First-principles data

formula & symmetry & case & theory & remark & result \\
\hline
Li atom inserted into amorphous Al3O3N & - & Fermi level at mid-gap & r2SCAN+rVV10 on r2SCAN geometries & not checked against measurements; a learned potential made the glass & thermodynamically stable charge state 1 e \\
isolated neutral Nb–Re diatomic system & - & lowest electronic state found, head-on collision, by centre-of-mass energy & scalar-relativistic ωB97M-V & not checked against measurements & distance of closest approach r0 at E = 300 eV 0.939 Å; distance of closest approach r0 at E = 1000 eV 0.710 Å; distance of closest approach r0 at E = 3000 eV 0.523 Å \\
m-HfO2 & - & (V_O–V_O) defect complex, charge -1, spin 1/2, on the O site with 4 Hf at a mean 2.20 Å and the O site with 4 Hf at a mean 2.20 Å, about Ci symmetry, nucleus: Hf with 7 O at 2.04 to 2.24 Å, 4.05 Å from the atom with the most spin, mean of 2 alike & r2SCAN on HSE06 geometries & hardly checked against measurements for such a metal; the orbital term is left out, and may be large; the isotropic part lacks core polarization & ¹⁷⁷Hf Fermi contact hyperfine interaction 4.63 MHz; axial part (A∥ − A_iso)/2 of the ¹⁷⁷Hf hyperfine tensor -0.11 MHz \\
B in place of one Si atom 2.1 Å below the Sc-terminated ScSi(010) surface & - & axes c < a < b & RPBE on rescaled rev-vdW-DF2 geometries & the same calculation in rev-vdW-DF2 missed its lab check on pure metals; run without spin, though it may be magnetic & E_form(B_Si) with respect to BH3(g) − 3/2 H2(g) and solid Si 0.14 eV \\
gaseous MgCl(OtBu) & - & name: (tert-butoxo)chloromagnesium & binary-encounter-Bethe (BEB) theory on Hartree-Fock orbitals with an ωB97M-V threshold & not checked against measurements & 70 eV total electron ionisation (EI) cross-section 18.0 Å²; 100 eV total electron ionisation (EI) cross-section 17.5 Å²; 200 eV total electron ionisation (EI) cross-section 13.8 Å²; 500 eV total electron ionisation (EI) cross-section 8.05 Å²; 1000 eV total electron ionisation (EI) cross-section 4.87 Å² \\
Ag on the Ru site at the Σ3 (112)[1-10] symmetric tilt grain boundary of CsCl-type RuAl & - & 4.59 solute atoms per nm² & DFT (r2SCAN) & the solute's site lies off the boundary plane & shortest Ag–Al interatomic distance 2.58 Å; shortest Ag–Ru interatomic distance 2.98 Å; QTAIM (Bader) atomic charge of the Ag solute -1.13 e; solute-induced expansion normal to the boundary (relative to the clean boundary) 0.15 Å \\
non-crystalline SiO2 with 4.1 surface OH groups per square nanometer & - & methoxo(methyl)bis(methylcyclopentadienyl)hafnium adsorbed on a full inhibitor layer of acetic acid (bound by AcOH + OH* → C2H3O2* + H2O; 3.4 per nm²), 1.45 nm² cell & transition-state theory on HSE06-D3(BJ)//r2SCAN+rVV10 & not checked against measurements; one patch of a glass that a learned potential made; the slab has a lower form; with estimated vibrations & Arrhenius activation energy for molecular desorption (250 °C) 0.80 eV; log10[k_des,mol (s⁻¹)] at 150 °C 9.2; log10[k_des,mol (s⁻¹)] at 250 °C 11.1; log10[k_des,mol (s⁻¹)] at 350 °C 12.3 \\
bare, unpassivated (110) InP & - & O atom (bonded to C, and to In of the surface; accepting an H bond from O) of intact adsorbed acetylacetone (enol), coverage 0.68 per nm² & PBEsol ΔSCF on r2SCAN+rVV10 geometries & its lab check passed, but had no case like this; less sure, as electrons probably drifted into a level that the hole pulls down & O 1s BE (vs. E_vac of the adsorbate-free surface, one-point calibration to experiment) 537.24 eV \\
gas-phase reaction Mo2F10 → 2 MoF5 & - & - & RPBE//PBE0-D3(BJ) & not checked against measurements; a ground state's spin is unsure & enthalpy change of dissociation at 298 K 35.9 kJ/mol \\
the second transition state in the aqueous cleavage of the Si-Cl bond of SiCl2(OH)-Cl by HF & - & 3 further explicit waters, etchant at 1 mol/L, associative path; at this point: Si-Cl breaks & ωB97M-V/SMD//B3LYP-D4 & - & WBI(Si–Cl_leaving) 0.34; intrinsic atomic orbital (IAO) charge on the Si center 1.54 e; IAO charge on the leaving Cl -0.64 e \\
O vacancy near an interface of the HfO2/SiO2/Si(001) stack & - & 1.1 Å into the amorphous HfO2 from interface 2, the first interface of SiO2 with HfO2, total charge 0, reaction: the O vacancy + H2 → 2 H on its cations & RPBE & one path at one site in one model; the start was held apart, and is no minimum; the H2 is bound to the site; not checked against measurements & reaction energy (negative = exothermic) -2.31 eV \\
elementary step PH2* → PH* + H* on the Si-terminated (011) surface of MnP-type RhSi (axes b < a < c) & - & - & r2SCAN+rVV10//rev-vdW-DF2 & the same calculation in rev-vdW-DF2 missed its lab check & energy barrier for the surface reaction from the adsorbed initial state 0.51 eV \\
the reaction chain-C6* → CCCCC* + C* on Al-terminated γ-TiAl(110) & - & chain-C6: a chain of bare carbon atoms & RPBE//rev-vdW-DF2 & not checked against measurements & reaction energy with each species adsorbed separately -0.22 eV \\
aqueous cleavage of the Si-N bond of SiF3-N(SiH3)2 (a cluster model of silicon nitride) by HO2⁻ (keeping its O-O bond) & - & 3 further explicit waters, etchant at 1 mol/L, associative path & r2SCAN-D4/SMD//B3LYP-D4 & this method missed its lab check & Gibbs free energy of association of the separated reactants into the reactant complex at 25 °C 21.6 kJ/mol; ΔG of the first intermediate (adduct) vs. separated reactants at 25 °C -58.6 kJ/mol; free energy of the second transition state (formation of the Si–O bond) relative to the isolated reactants at 25 °C -26.7 kJ/mol; G(INT2, adduct) − G(separated reactants) at 25 °C -32.4 kJ/mol; G(TS3, 4 H transfers) − ΣG(isolated reactants) at 25 °C -9.7 kJ/mol; G(INT3, adduct) − G(separated reactants) at 25 °C -48.8 kJ/mol \\
cubic Y2O3 & - & As_i defect & r2SCAN with HSE06 band edges & a lower state may be missing; the host's gap may be too narrow & (1−/1+) CTL above the VBM 3.52 eV; (1−/1+) CTL below the CBM 2.13 eV; (3−/1−) CTL above the VBM 3.99 eV; (3−/1−) CTL below the CBM 1.66 eV \\
gas-phase dissociation (SiMe2OMe)2O → CH3OSi(CH3)2OSi(CH3)2OCH2 + H & - & parent molecule: 1,3-dimethoxytetramethyldisiloxane & r2SCAN-D4//ωB97X-D3(BJ) & not checked against measurements & ΔE_diss(0 K) 3.85 eV \\
gas-phase ion-pair formation e⁻ + AlMe(NEt2) → AlMe⁺ + NEt2⁻ + e⁻ & - & - & B2GP-PLYP-D3(BJ)//ωB97X-D3(BJ) & not checked against measurements & minimum energy thermochemically required for the reaction at 0 K 9.40 eV \\
gaseous AlH3(thf) & - & name: trihydrido(tetrahydrofuran)aluminium & ωB97M-V without VV10//ωB97X-D3(BJ) & - & μ 5.97 D \\
an isolated pair of neutral Li atoms & - & lowest electronic state found, head-on collision, by centre-of-mass energy & scalar-relativistic LDA & not checked against measurements & distance of closest approach r0 at E = 1 eV 1.600 Å; distance of closest approach r0 at E = 3 eV 1.281 Å; distance of closest approach r0 at E = 10 eV 0.843 Å; distance of closest approach r0 at E = 30 eV 0.589 Å; distance of closest approach r0 at E = 100 eV 0.3636 Å; distance of closest approach r0 at E = 300 eV 0.1957 Å \\
CaGe & Cmcm & r2SCAN structure, axes c < a < b & LAK & - & areal ballistic conductance for transport normal to the (001) plane 0.286 ×10¹⁵ S/m²; areal ballistic conductance for transport normal to the (100) plane 0.208 ×10¹⁵ S/m²; areal ballistic conductance for transport normal to the (010) plane 0.148 ×10¹⁵ S/m²; areal ballistic conductance for transport normal to the (110) plane 0.208 ×10¹⁵ S/m²; areal ballistic conductance for transport normal to the (101) plane 0.262 ×10¹⁵ S/m²; areal ballistic conductance for transport normal to the (011) plane 0.273 ×10¹⁵ S/m² \\
amorphous In-Ga-Zn oxide (In:Ga:Zn = 1:1:2) & - & Zn atom (bonded to 5 O; 2.00 Å from the defect) at an O vacancy holding one H (charge -1; as H on metal; the missing O was bonded to 2 In and 2 Zn; nearest metals In at 1.7 Å, Zn at 1.9 Å, Zn at 2.0 Å, Zn at 2.6 Å and Zn at 3.3 Å) & DFT (r2SCAN) & not checked against measurements; a learned potential made the glass; it may ionize in a larger cell; metals trap two of the electrons, and in HSE06 such forms are almost never as stable as charge +1; includes a lasting rearrangement of the glass; without the cell's charged background, about 0.2 eV higher per unit of positive charge; with the core hole its sign may differ & ΔEB(Zn 1s, initial state) with respect to the pristine-film Zn average 0.17 eV; initial-state Zn 1s core-level binding energy shift relative to the same atom in the defect-free structure 0.00 eV \\
4H-SiC & - & (N_i–F_C) defect complex, 4H polytype, charge +1, spin 1/2, on the hexagonal site of C, about Cs symmetry & hybrid DFT (HSE06) & a lower, rearranged state exists & spin population summed over all C atoms 0.19 electrons; spin population summed over all F atoms 0.09 electrons; spin population summed over all N atoms 0.70 electrons; spin population summed over all Si atoms 0.03 electrons \\
reaction FeF(CO)3(g) + e⁻ → FeF(CO)2⁺(g) + CO(g) + 2e⁻ & - & - & B2GP-PLYP-D3(BJ)//ωB97X-D3(BJ) & not checked against measurements; a ground state's spin is unsure; spin-contaminated & minimum energy thermochemically required for the reaction at 0 K 8.41 eV \\
amorphous 1:3:2 indium-gallium-zinc oxide & - & Zn atom (neighbours O at 1.98, 1.99 and 2.13 Å; H at 1.63 Å; nearest metal Ga at 2.97 Å; 1.63 Å from the defect) at interstitial H (charge -1; as H on metal; nearest metals Zn at 1.6 Å, Ga at 1.8 Å, Zn at 2.8 Å, Zn at 2.9 Å and Ga at 2.9 Å) & HSE06 on r2SCAN geometries & such values missed their lab check; a learned potential made the glass; usually not the lowest form at this charge & zinc-67 quadrupolar coupling C_Q 22.4 MHz; asymmetry ηQ of the quadrupole coupling tensor 0.28 \\